DFT results

Q: What does DFT (LDA) give for the Au3Ag(11-20) surface in P-6m2 (5.7-Å-thick slab) (remark: doubtful: it includes the strain energy of another functional's geometry)?
A: The γ_surf is 1.63 J/m^2.

Task: estimate the DFT (r2SCAN) result for the (11-20) surface of LaAuGe in P-6m2 (8.8 Å film).
Answer: γ_surf 1.19 J/m^2

Task: estimate the DFT-PBEsol result for the ZrTiAs2(11-20) surface in R3m (7.3-Å-thick slab).
Answer: γ_surf 1.59 J/m^2

Task: estimate the HISS+SOC result for the Rb2Pt3S4(110) surface in Fmmm (8.3-Å-thick slab) (remark: doubtful: it includes the strain energy of another functional's geometry).
Answer: γ_surf 1.10 J/m^2

Task: estimate the DFT (r2SCAN) result for the CsRbBr2F2(110) surface in I4mm (11.8-Å-thick slab).
Answer: γ_surf 0.10 J/m^2

Task: estimate the DFT (LDA) result for the VNi(110) surface in P4/mmm (7.0-Å-thick slab) (remark: doubtful: it includes the strain energy of another functional's geometry).
Answer: γ_surf 3.24 J/m^2

Task: estimate the MS-B86bl result for the TiAgAl2(110) surface in P4mm (10.5-Å-thick slab) (remark: doubtful: it includes the strain energy of another functional's geometry).
Answer: γ_surf 1.27 J/m^2

Task: estimate the PET-OMAD-S (machine-learned potential) result for the Pd3Au2In2Sn(11-20) surface in R3m (11.1-Å-thick slab) (remark: doubtful: the cells may differ in a second way, such as a distortion that only some of them made, so their differences needn't come from the stated change).
Answer: γ_surf 0.83 J/m^2

Task: estimate the DFT-PBEsol result for the LaBi2Sb2(001) surface in Cmcm (7.1-Å-thick slab).
Answer: γ_surf 0.56 J/m^2

Q: What does WC give for the Mg3PdAl3Ge2(10-10) surface in P-62m (5.8-Å-thick slab) (remark: doubtful: it includes the strain energy of another functional's geometry)?
A: The γ_surf is 1.05 J/m^2.

Q: What does DFT (r2SCAN) give for the (11-20) surface of CaLaPt4In2 in P-6m2 (11.5 Å film)?
A: The γ_surf is 1.07 J/m^2.

Task: estimate the PBEsol+D3(BJ) result for the (001) surface of rock-salt NaCl in Fm-3m (8.4 Å film).
Answer: γ_surf 0.36 J/m^2
As measured, it has a surface energy of 0.3 J/m² ((001) face, extrapolated to 0 K, cleavage or contact angle).

Task: estimate the PET-OMat-S (machine-learned potential) result for the Sc2Pt4AlSi(010) surface in Amm2 (8.8-Å-thick slab).
Answer: γ_surf 1.66 J/m^2

Q: What does DFT-PBEsol give for the (110) surface of TiNbCN in I41md (4.6 Å film)?
A: The γ_surf is 3.32 J/m^2.

Task: estimate the PET-MAD-S 1.6 (machine-learned potential) result for the Pt5Al(010) surface in Cmmm (17.5-Å-thick slab).
Answer: γ_surf 1.84 J/m^2

Q: What does DFT (r2SCAN) give for the scheelite-type LiBiF4(001) surface (8.4-Å-thick slab)?
A: The γ_surf is 0.62 J/m^2.